First-principles data

HBr/Si(100) at a coverage of 6.8 HBr per nm² (starting from the clean p(2×2) buckled-dimer surface), recoil ejection of SiHBr2 from the surface, whole SiHBr<sub>2</sub> group kicked along the outward surface normal, 1 Si–Si bond to the surface, group's Si atom 1.29 Å below the topmost atom, 1.18 nm² cell, 0 K by r²SCAN -> length of its Si-Si bond to the surface (before the kick) 2.37 Å, mean silicon-bromine bond length within the group before the kick 2.21 Å, Si–H distance inside the group before the recoil kick 1.47 Å, group Bader charge q<sub>Bader</sub> before recoil -0.07 e